DFT results

- Sc-Rh-Pd-Zn compound Sc4Rh2PdZn (R-3m), neutral point defect V(Zn), 32-atom cell: DFT-HSE06 density of states within about 0.4 eV of the Fermi level 0.453 states/eV per atom
- GaIn5P2Sb4 (P1), point defect Sn(In) (site 3 of 5), 1 in 10: HSE03 density of states within about 0.4 eV of the Fermi level 0.153 states/eV per atom